First-principles data

According to HSE06 ΔSCF on r2SCAN+rVV10 geometries, a C atom (in C6H19BHfN3O2; bonded to 3 H and N; one of 6 alike) of the adsorbed product of the step B-O-H* + Hf(NMe2)4 → B-O-Hf(NMe2)3* + HNMe2 (earlier: BCl3 binds at O-H and loses Cl as HCl, then H2O replaces the grafted group's Cl with OH, releasing HCl (twice)) on α-cristobalite SiO2(101) surface with 4.9 single silanol groups per nm² (coverage 0.61 per nm²) (remark: not checked against measurements; the product may have lower forms) has a core-level C 1s binding-energy shift (relative to C bonded to 3 H and N in gaseous Hf(NMe2)4) of -0.23 eV.